First-principles data

Co2PtGe4As2 in P21/c, (10-1) slab | r²SCAN | surface energy 1.26 J/m2
Pm31AsN30 in R-3 | r²SCAN (remark: 4f moments left out) | net magnetic moment 0.00 μB/atom
AgCu9Be5Si5Te20 in I-4, (101) slab | r²SCAN+rVV10 (remark: may be polar) | surface energy 0.58 J/m2
TaPd7Al12 in P3m1, NSP calculation | r²SCAN | formation energy -0.61 eV/atom
Gd4InAl3Ta2O16 in P21 | r²SCAN+rVV10 (remark: the magnetic order is undecided) | net magnetic moment 0.00 μB/atom
ilmenite sodium bismuthate in R-3, (0001) slab, slab: large | the study of adsorption in HSE06+D4 (starting from r²SCAN's structures) | adsorption energy of OH by HSE06+D4 2.37 eV
Na2Hf5Sn2B8 in P-3m1 | r²SCAN | formation energy -0.79 eV/atom
Mg13TeS12 in C2/m, (001) surface | r²SCAN | ionization energy 6.30 eV
LiBeSb in P63mc | r²SCAN | density 4.50 g/cm³ | energy above competing phases 7 meV/atom | cohesive energy 2.98 eV/atom
Cd3SnTe5 in P1 | r²SCAN+rVV10 | density 5.80 g/cm³ | energy above competing phases 29 meV/atom | cohesive energy 2.60 eV/atom
CaBe2Al2N4 in P4/m | r²SCAN | shear modulus 118 GPa | Young's modulus 290 GPa
Mg4CdS5 in I4/m | HSE | computed least direct gap 3.28 eV | computed band gap with spin-orbit coupling 3.00 eV